When a Ga atom (bonded to 4 O; 3.45 Å from the defect) at an O vacancy holding one H (charge +1; as H on metal; the missing O was bonded to 1 Ga and 2 Zn; nearest metals Ga at 1.7 Å, Zn at 1.8 Å, Zn at 2.4 Å, Zn at 3.3 Å and Zn at 3.4 Å) in amorphous InGaZnO4 with a low mass density of 5.53 g cm⁻³ is calculated with LAK on r2SCAN geometries (remark: such values missed their lab check; a learned potential made the glass), the C_Q(⁷¹Ga) is 19.3 MHz. We ran LAK on r2SCAN geometries on a Ga atom (neighbours O at 1.83, 1.87 and 1.88 Å; H at 1.59 Å; nearest metal In at 2.87 Å; 1.59 Å from the defect) at an O vacancy holding one H (charge +1; as H on metal; the missing O was bonded to 1 In and 2 Ga; nearest metals Ga at 1.9 Å, Ga at 2.0 Å, In at 2.3 Å, In at 3.3 Å and Ga at 3.5 Å) in amorphous oxide of In and Ga in the atomic ratio 1:2 (remark: such values missed their lab check; a learned potential made the glass) and found that its C_Q(⁷¹Ga) is -21.3 MHz and its electric field gradient asymmetry parameter is 0.44. When a Ga atom (neighbours O at 1.83, 1.88 and 1.88 Å; H at 1.58 Å; nearest metal Zn at 2.89 Å; 1.58 Å from the defect) at an O vacancy holding one H (charge +1; as H on metal; the missing O was bonded to 1 In, 2 Ga and 1 Zn; nearest metals Ga at 1.8 Å, Zn at 2.0 Å, Ga at 2.3 Å, In at 2.6 Å and In at 3.3 Å) in non-crystalline In–Ga–Zn oxide with [In]:[Ga]:[Zn] = 2:1:3 is calculated with HSE06 on r2SCAN geometries (remark: such values missed their lab check; a learned potential made the glass), the C_Q(⁷¹Ga) is -14.0 MHz and the electric field gradient asymmetry parameter is 0.58. When a Ga atom (bonded to 4 O; 3.76 Å from the defect) at an O vacancy (charge 0; the missing O was bonded to 3 Ga; nearest metals Ga at 1.5 Å, Ga at 1.6 Å, Ga at 2.2 Å, Ga at 3.4 Å and Ga at 3.5 Å) in Ga2O3 with an amorphous structure is calculated with DFT-r2SCAN (remark: such values missed their lab check; a learned potential made the glass), the C_Q(⁷¹Ga) is 9.5 MHz and the electric field gradient asymmetry parameter is 0.73.